Simulation summary

Compound, Symmetry, Theory, Shear modulus [GPa], Elastic modulus (E) [GPa], Transverse contraction ratio, ρ [g/cm³], Bulk modulus −V(∂P/∂V) [GPa], Elastic anisotropy index Aᵁ, expt.
RhPt₆Au, P4/mmm, DFT (r2SCAN), 71.3, 195, 0.37, 19.8, 246, 0.37, -
Ti₄SiC₂Sb, P-6m2, DFT (r2SCAN), 96.7, 241, 0.25, 5.46, 158, 0.15, -
Sc6MnAl2, P-62m, DFT (r2SCAN), 34.4, 88.0, 0.28, 3.22, 65.9, 0.79, -
Cu2NiF9, C2, r²SCAN+U, 47.6, 115, 0.21, 3.79, 60.9, 2.7, -
C₁₆H₁₆O₃, P-1, r²SCAN+rVV10, 5.2, 13.6, 0.30, 1.35, 10.4, 2.5, -
CaRh3Cu2, P6/mmm, DFT (r2SCAN), 61.4, 161, 0.31, 8.20, 145, 0.06, -
BaSnO₂, P2₁/c, DFT (r2SCAN), 25.4, 65.7, 0.29, 6.04, 51.8, 0.29, -
Ir₄PdB₄, P-1, DFT (r2SCAN), 64.6, 177, 0.37, 13.3, 215, 1.9, -
Er₂Mn₁₂P₇, P-6, DFT (r2SCAN), 78.9, 183, 0.16, 6.88, 88.5, 0.06, -
Sr₂MgAl₃, R-3m, DFT (r2SCAN), 34.7, 82.4, 0.19, 3.09, 44.0, 0.05, -
PdH, Fm-3m, DFT (r2SCAN), 37.9, 107, 0.41, 10.3, 188, 2.3, "bulk modulus 130 GPa (298 K, DAC XRD compression)"
Fe₆IrGe, P4/mmm, DFT (r2SCAN), 64.5, 171, 0.33, 9.91, 165, 2.4, -
Zr₆C₃O₂N, C2/m, DFT (r2SCAN), 141, 350, 0.24, 6.90, 222, 0.11, -
NiRuZnGa, F-43m, DFT (r2SCAN), 84.5, 222, 0.31, 9.71, 197, 0.56, -
Sc₆Os₇Al₁₆, Fm-3m, DFT (r2SCAN), 86.2, 217, 0.26, 7.18, 151, 0.70, -
Ti₃Ni₄Si₄, Immm, DFT (r2SCAN), 114, 284, 0.25, 5.79, 188, 0.06, -